First-principles data

Crystal; Symmetry; System; Method; Remark; Result
perovskite-type SrZrO3; -; film orientation (001), biaxial strain +1%, space group Pnma (No. 62), pseudocubic frame with a ≤ b; DFT-LDA; "the same calculation in r2SCAN+rVV10 missed its lab check; r2SCAN+rVV10 missed a lab check of how strain shifts anatase's soft mode"; "ω_soft (E ∥ a) 143 1/cm; soft-mode frequency (E ∥ b) 143 1/cm; frequency of the soft mode polarized along c 116 1/cm; fraction of the a-axis ionic permittivity due to the soft mode 0.20; b-axis soft-mode contribution normalized to the b-axis ionic dielectric constant 0.20; Δε_soft/ε_ion along c 0.29"
aluminum (Al); Fm-3m; freestanding 1.2-nm-thick (100)-oriented thin film, 6 monolayers; r²SCAN; -; DOS at EF 0.368 states/(eV atom)
amorphous gallium-zinc oxide (5:1 Ga:Zn); -; "Zn atom (neighbours O at 1.92, 1.97, 2.03, 2.10 and 2.37 Å; nearest metal Zn at 3.00 Å; 4.25 Å from the defect) at an O vacancy holding two H (charge +1; as unbonded H and H on metal; the missing O was bonded to 3 Ga; nearest metals Ga at 1.7 Å, Ga at 2.1 Å, Ga at 2.5 Å, Ga at 3.0 Å and Ga at 3.4 Å)"; r²SCAN; "a learned potential made the glass; this form is never the stable one in HSE06"; "l = 0 component of the spin population in the atom's PAW augmentation sphere 0.001 electrons; p spin population ρp inside the atom's PAW sphere 0.001 electrons; spin-up minus spin-down d occupation in the atom's PAW sphere 0.002 electrons"
amorphous InGaZnO4 (cooled at 270 K/ps); -; O atom (bonded to 1 In, 1 Ga and 1 Zn at 1.80 to 2.06 Å), defect-free, quenched sample 1; r2SCAN with semicore states; "such values missed their lab check; a learned potential made the glass"; nuclear quadrupole coupling constant C_Q of ¹⁷O 5.12 MHz
clean TiN(100); -; "surface Ti atom (bonded to 5 N, and to Cl of the adsorbate; level with the adsorbate-free surface's top heavy atom; one of 5 alike) beside the adsorbed product of the step MoCl5 → MoCl4* + Cl*, surface coverage 0.86 nm⁻²"; PBEsol ΔSCF on r2SCAN+rVV10 geometries; "its lab check passed, but had no case like this; its calibration, in a metal, may not carry over; the product may have lower forms"; EB(Ti 2p3/2) (EF = 0, calibrated to one experimental line) 454.88 eV
bixbyite indium oxide; Ia-3; Cu on the In site, In sublattice position coordinated by 6 O atoms, mean separation 2.19 Å, total spin magnetization 2 μB (charge state 0), 1 μB (charge state -1), metastable state of the 0 defect; DD-r2SCAN; "from an extrapolated curve; such barriers missed their lab check, and real ones can be far lower"; ΔEb for electron capture, q = 0 (classical, from potential energy curves along the configuration coordinate) 0.09 eV
bare Si(100) p(2×2) surface with tilted dimers; -; Ti atom (bonded to 4 O, and to 2 Si of the surface) of intact adsorbed Ti(OMe)4, surface coverage 0.85 nm⁻²; HSE06 ΔSCF on r2SCAN+rVV10 geometries; "its lab check passed, but had no case like this; its calibration, in a metal, may not carry over; less sure, as electrons probably drifted into a level that the hole pulls down; less sure for a transition metal in a compound"; Ti 2p3/2 core-level binding energy (CLBE, from the surface's pre-adsorption vacuum level, aligned to one measured peak) 461.88 eV
single Ru adatom on the Cu(100) surface whose outermost layer is one-quarter Mg; -; -; r2SCAN+rVV10; "the adatom is metastable, as it's lower once it enters or rearranges the surface; the added element's arrangement is assumed"; exchange-reaction energy with a surface atom -0.779 eV
wurtzite ZnO with uncompensated vacancies on 4.17% of the O sites; -; stress-free, Zn48O46 cell, single domain; GGA-PBEsol; "not checked against measurements; may be wrong, to judge by measurements"; "d33 11.0 pm/V; d31 -5.2 pm/V; d15 -11.3 pm/V; d33,f of a substrate-clamped film along the c axis 5.92 pm/V"
clean W(110); -; "reaction HfCp2Cl2 → HfC10H8Cl* + H* + H* + Cl* (in which further bonds part too; HfCp2Cl2 = dichlorobis(cyclopentadienyl)hafnium), 1.13 nm² of surface per supercell"; RPBE//r2SCAN+rVV10; "r2SCAN+rVV10 missed its lab check on barriers; other bonds change too; the adsorbed molecule has a nearly broken bond; the saddle covers only part of the step; the saddle may be that of another motion"; transition-state energy relative to the adsorbed state 0.04 eV
dissociation of adsorbed HCOOH into adsorbed COOH and H on Ru(0001) at an EtCp precoverage of 1.3 nm⁻²; -; slab area 1.59 × 10⁻¹⁴ cm² per cell; r2SCAN+rVV10//rev-vdW-DF2; "the same calculation in rev-vdW-DF2 missed its lab check on clean surfaces' barriers; the top lies below the separated reactants or products"; "forward activation barrier from the adsorbed reactant -0.02 eV; reverse activation barrier from the separately adsorbed products 1.08 eV"
individual iridium atom adsorbed on the (111) surface of rhodium under an equibiaxial compressive strain of 3%; -; -; transition-state theory on r2SCAN+rVV10 with PBEsol's prefactor; "not checked against measurements; the program warned about an electronic state; functionals disagree on its spin; the slab's magnetism may be an artefact"; "hop frequency per pathway in the easiest direction at 25 °C 1.6e+09 s⁻¹; hop frequency per pathway in the easiest direction at 100 °C 6.6e+09 s⁻¹; hop frequency per pathway in the easiest direction at 250 °C 3.3e+10 s⁻¹; hop frequency per pathway in the easiest direction at 400 °C 8.1e+10 s⁻¹"
bare monoclinic ZrO2(-111); -; etch step CH3F(g) → CH3 (on 1 O) + F (on 1 Zr) (CH3F breaking its C-F bond), 1.33 nm² cell; rev-vdW-DF2//r2SCAN+rVV10; not checked against measurements; "intrinsic barrier from the adsorbed state 1.41 eV; saddle-point energy relative to the separated reactants 0.81 eV; activation barrier in the reverse direction 2.56 eV"
the gas-phase ion-pair formation e⁻ + AlHBr2 → AlBr2⁺ + H⁻ + e⁻; -; -; B2GP-PLYP-D3(BJ)//ωB97X-D3(BJ); not checked against measurements; thermodynamic energy threshold E_thr at 0 K 10.41 eV
amorphous TiO2; -; reaction Ti-O + H2O → Ti-OH + H-O of one molecule with one Ti-O bond, at one 1.82 Å bond picked for a low product, with the attacked Ti bonded to 5 O, and the leaving O to 2 Ti at an angle of 146° to the bond; r2SCAN+rVV10; "a learned potential made the glass; other bonds change too"; zero-point energy correction to the pre-reaction complex energy (relative to the free gas and the empty glass) 0.10 eV
amorphous mixed oxide of indium, gallium and zinc in the atomic proportions 1:1:4; -; "Zn atom (bonded to 4 O; 3.62 Å from the defect) at interstitial H (charge +1; as a hydroxyl; nearest metals Zn at 2.5 Å, In at 2.6 Å, Ga at 2.7 Å, In at 2.8 Å and Zn at 2.9 Å)"; LAK on r2SCAN geometries; "such values missed their lab check; a learned potential made the glass"; nuclear quadrupole coupling constant C_Q of ⁶⁷Zn 25.8 MHz
one Mo atom on free-standing monolayer 1H-MoS2 with O in place of both S atoms of one column; -; -; r2SCAN+rVV10; this method missed its lab check; "depth of the deepest binding site below the free-atom energy (positive if bound) 2.90 eV; ETS − E_free atom for penetration through the sheet 0.85 eV; relative energy of the deepest site (zero: Mo atom in its bulk) 3.10 eV; ETS for penetration vs. bulk Mo 6.84 eV; ΔE at the most stable site, relative to an adatom on the defect-free sheet -1.72 eV; relative energy of the pass-through transition state (zero: adatom on pristine sheet) 2.03 eV"
a-HfO2/a-InGaZnO4 stack; -; "In atom (bonded to 6 O at 2.11 to 2.33 Å; 4.5 Å into the amorphous InGaZnO4 from the interface) in a stack"; HSE06 ΔSCF; "atoms' shifts narrowly missed their lab check; one small model of the interface"; EB − ⟨EB⟩ for In 3d (average taken inside the amorphous InGaZnO4) -0.13 eV
tetragonal (P4mm) PbTiO3(001) sandwiched between short-circuited Pt(001) electrodes; -; 17 cation planes thick, ending in TiO2, fcc Pt strained to fit the film, abrupt single-domain model, with Zr in place of all the outermost cations at its top interface, polarized away from the top interface, at the interface that the polarization points toward; r2SCAN+rVV10; not checked against measurements; "Ti(film)–Pt(electrode) contacts per unit interface area 26.6 per nm²; minimum distance between Ti in the film and Pt in the electrode 2.83 Å; average Ti(film)–Pt(electrode) contact distance 2.83 Å"
3C-silicon carbide; F-43m; H at an interstitial site, net charge -1 e; r²SCAN; -; "separation between the hydrogen atom and each of its 4 nearest silicon atoms 1.81 Å; H–Si stretching force constant for the 4 nearest Si neighbors 0.0 eV/Å²; separation between the hydrogen atom and each of its 6 nearest carbon atoms 2.23 Å; H–C stretching force constant for the 6 nearest C neighbors 3.2 eV/Å²"
zinc oxide (ZnO); P63mc; shear displacement of 1/3[-12-10] across the (10-10) slip plane, slip plane between atomic planes 1.87 Å apart, p = 2×10²⁰ cm⁻³; r²SCAN; not checked against measurements; "unstable SFE with out-of-plane relaxation only 1151 mJ/m²; fractional slip displacement at the energy maximum, relaxed only along the plane normal 0.5; τ_max (relaxed only along the normal) 12.06 GPa"
formation of [Ir(NH2OH)(H2O)5]³⁺ from [Ir(H2O)6]³⁺ and NH2OH in water with loss of H2O; -; ligand, in any protonation state: hydroxylamine; ωB97M-V/SMD//B3LYP-D4 with 12 explicit outer waters; "this method missed its lab check; the method's mean absolute error on like measurements is 1.8 log units"; "log10 K_assoc at T = 25 °C 11.0; standard Gibbs free energy of reaction at 25 °C -62.5 kJ/mol"
wurtzite Zn0.67Mg0.33O with Na on 4.17% of the cation sites and compensating vacancies on 2.08% of the O sites; -; stress-free, one quasi-random Zn30Mg16Na2O47 cell; HSE; not checked against measurements; piezoelectrically stiffened longitudinal sound velocity along the c axis 6.65 km s⁻¹
pseudomorphic Ni/Ru(0001); -; 2 atomic layers thick; r2SCAN+rVV10; -; "E_vac − EF 4.47 eV; d_min(first layer–Ru_sub) 2.56 Å; net Bader charge per atom of the first layer 0.06 e; unsigned Hirshfeld spin moment per atom in the outermost layer 0.91 μB; top-layer εd relative to EF -1.67 eV"